Computed values

According to DFT-r2SCAN, orthorhombic Ba2LaCu4O8 (Cmmm) has a partial DOS of Ba 5d states at E_F per eV and Ba atom of 0.011, a partial DOS of La 5d states at E_F per eV and La atom of 0.005, a partial DOS of La 4f states at E_F per eV and La atom of 0.005, a partial DOS of Cu 3d states at E_F per eV and Cu atom of 0.23 and a partial DOS of O 2p states at E_F per eV and O atom of 0.12.